r²SCAN gives the (1 0 0) surface plane of GaSn$_2$Bi (space group I$\bar{4}$2d) a surface energy γ of 0.55 J/m².